DFT results

| Crystal | Symmetry | System | Theory | Result |
|---|---|---|---|---|
| La3InN2 | P63/mmc | - | PET-OMat-S (machine-learned potential) | ΔHf -1.1 eV/atom |
| In2AlTeSe2 | Cm, No. 8 | -3% (001) biaxial strain | PET-OMAD-S+D3(BJ) (machine-learned potential) | strain energy 14.19 meV atom⁻¹; mean biaxial stress (tension positive) -2.838 GPa |
| Al5AsSb4 | I-4, No. 82 | - | r2SCAN meta-GGA | incompressibility 59 GPa |
| ScCuAlSn | Pmmm | - | HSE06 hybrid DFT | incompressibility 87 GPa |
| Zn5CdS2Se4 | P1, No. 1 | - | DFT (PBEsol) | calculated band gap 1.3 eV |
| InAlO3 | R3c | -1.5% biaxial strain in the (0001) plane | rev-vdW-DF2 | harmonic mean of the directional hole effective masses 2.151 mₑ |
| copper(II) niobate | P4_2/mnm, No. 136 | - | r2SCAN+rVV10 | maximum local spin moment 0.703 μB |
| Cu2CdSiSe4 | Ama2, No. 40 | - | r2SCAN meta-GGA | ρ 5.300 g cm⁻³; nearest-neighbor distance averaged over all atoms 2.368 Å; a-axis length 8.285 Å; b-axis length 7.937 Å; lattice parameter c 11.12 Å; average first-shell bond length around the Se site 2.439 Å |